DFT results

ZnCuNi2 in Cm was studied in r2SCAN, where its average volume per atom equals 11.2 Å³/atom.
TiMn2Pd8 in C2/m was studied in r2SCAN, where its average volume per atom equals 14.9 Å³/atom.
Sn4IrNi3La2 in P-4m2 was studied in r2SCAN, where its average volume per atom equals 20.7 Å³/atom.
C9H8MnO8 in P-1 was studied in r2SCAN+rVV10, where its average volume per atom equals 9.1 Å³/atom.
LiScOSe in I-4m2 was studied in r2SCAN, where its average volume per atom equals 16.4 Å³/atom.
Sr2CrNpO6 in I4/m was studied in r2SCAN+U, where its average volume per atom equals 13.4 Å³/atom.
Within r2SCAN, Al3Pd2Sc3Si in P-62m is found to have an average volume per atom of 17.5 Å³/atom.
Within r2SCAN, Ga3Zn5Sr2 in P-4m2 is found to have an average volume per atom of 20.2 Å³/atom.